Simulation summary

- orthorhombic B2 Ba1 Ga2 O7 in Cmcm, no. 63, biaxially strained by -3% in the (001) plane: PBEsol E(ε) − E(0) 16.17 meV/atom, ⟨σ$_∥$⟩ (tension positive) -6.921 GPa
- trigonal Li4 Na2 O6 U1 in P$\bar{3}$m1, no. 164: MACE-MPA-0 (machine-learned potential) volume per atom 13.8 Å3/atom
- tetragonal Bi1 Co2 Ga1 Nb2 in I$\bar{4}$2d, no. 122: HSE12s incompressibility 176 GPa
- scheelite scandium vanadate, biaxially strained by +0.5% in the (001) plane: HSE06 unit-cell parameter a 4.873 Å, lattice constant c 10.60 Å, mass density 4.219 g/cc, mean NN distance 1.801 Å, shortest V–X distance (X in the first shell) 1.719 Å, maximum distance from V to its first-shell neighbors 1.719 Å; vs observed: unstrained ScVO4 (I41/amd): density = 3600 kg/m³, or 3.6 g/cm³
- 6H-silicon carbide in P6$_3$mc, no. 186, +1.5% [1$\bar{1}$00]/[11$\bar{2}$0] shear strain: r²SCAN directionally averaged hole effective mass (harmonic mean) 0.683 m_0, optical transition energy (median) 8.014 eV, E(ε) − E(0) 1.509 meV/atom, τ$_{shear}$ 3.115 GPa; vs observed: SiC (6H, P63mc): hole mass = 1 m_e (p-type, Hall measurements)
- tetragonal Fe1 Pt2 Zn1 in P4/mmm, no. 123, biaxially strained by +2.4% in the (001) plane: SOGGA magnetic moment per atom 0.88 μB/atom
- Zr2FeSi3 in P63/mmc: MACE-MPA-0 (machine-learned potential) min. optical phonon freq. at Γ (imag. as negative) 98.81 1/cm
- rhombohedral Al2 N8 Sc3 Y3 in R3m, no. 160, +1.5% axial strain in the [1$\bar{1}$00] direction: r²SCAN+D3(BJ)-ATM volume per atom 11.8 Å3/atom
- orthorhombic Ag1 Cu3 O4 in Pmmm, no. 47: r²SCAN computed energy gap 0.00 eV
- MgZn2HgSe4 in Ama2: PET-OMAD-S (machine-learned potential) polycrystalline transverse sound velocity 1.878 km s⁻¹, θ$_D$^el 215.4 K
- cubic K4 Nb1 O12 Ta3 in Im$\bar{3}$m, no. 229, biaxially strained by -1% in the (111) plane: HSE12 computed smallest direct gap 3.798 eV
- rhombohedral iridium dioxide (IrO$_2$) in R$\bar{3}$m, no. 166: HSE06+D3(BJ) mean magnitude of the group velocity on the Fermi surface 3.743 10⁵ m/s